formula, symmetry, case, functional, result
La2Pt4Ga3Si, "P-4m2, No. 115", "neutral La_Ga (4-fold site), calculated in a cell of 30 atoms", hybrid DFT (HSE06), D(E) averaged from about 0.4 eV below to about 0.4 eV above EF 0.446 states/eV per atom
MgSc4Ag, P4/mmm, "(101) surface, 12.6 Å film", DFT (PBEsol), surface energy σ 1.35 J/m2